- structurally amorphous Ta54C36N10, generated by melt quenching: PBEsol (remark: some light atoms bonded to each other; one sample is partly crystalline; a learned potential made the glass) shortest N–N nearest-neighbor distance 2.52 angstrom, shortest N–C distance 2.47 angstrom, shortest N–Ta distance 1.96 angstrom, shortest C–C nearest-neighbor distance 1.39 angstrom, shortest C–Ta distance 2.00 angstrom, shortest Ta–Ta nearest-neighbor distance 2.62 angstrom
- structurally amorphous Ta45Si30N25, generated by melt quenching: PBEsol (remark: a learned potential made the glass) shortest N–N nearest-neighbor distance 2.45 angstrom, shortest N–Si distance 1.73 angstrom, shortest N–Ta distance 1.95 angstrom, shortest Si–Si nearest-neighbor distance 2.31 angstrom, shortest Si–Ta distance 2.47 angstrom, shortest Ta–Ta nearest-neighbor distance 2.70 angstrom
- TaC (tantalum carbide) (space group Fm-3m, #225), N randomly substituted for C, defect-to-lattice-site ratio 12.0:100, corresponding to 24% of the carbon positions: PBEsol minimum N–N nearest-neighbor distance 3.05 angstrom, shortest N–C distance 3.07 angstrom, shortest N–Ta distance 2.17 angstrom, minimum C–C nearest-neighbor distance 3.10 angstrom, shortest C–Ta distance 2.12 angstrom, minimum Ta–Ta nearest-neighbor distance 2.98 angstrom
- NiAl (space group Pm-3m), randomly placed interstitial N atoms, 2.8 per 100 lattice sites: PBEsol minimum N–N nearest-neighbor distance 3.16 angstrom, shortest N–Al distance 1.91 angstrom, shortest N–Ni distance 1.85 angstrom, minimum Al–Al nearest-neighbor distance 2.75 angstrom, shortest Al–Ni distance 2.28 angstrom, minimum Ni–Ni nearest-neighbor distance 2.47 angstrom